formula & space group & functional & result \\
\hline
HgAsP & P-1 & r²SCAN+rVV10 & interband imaginary permittivity ε″ at 0.5 eV 38; interband imaginary permittivity ε″ at 0.75 eV 19; interband imaginary permittivity ε″ at 1 eV 12; interband imaginary permittivity ε″ at 1.25 eV 9.0; interband imaginary permittivity ε″ at 1.5 eV 10; interband imaginary permittivity ε″ at 2 eV 12 \\
Zr$_{3}$NbSe$_{8}$ & R-3m & HSE06 & theoretical bandgap energy 0.0 eV \\
SrCaSn2Br8 & P2/m & r²SCAN+rVV10 & electron effective mass 0.66 m₀ \\
h-DyMnO$_{3}$ & - & r²SCAN+U & stiffness matrix element C$_{11}$ 232 GPa; stiffness matrix element C$_{12}$ 115 GPa; stiffness matrix element C$_{13}$ 132 GPa; stiffness matrix element C$_{33}$ 332 GPa; stiffness matrix element C$_{44}$ 102 GPa \\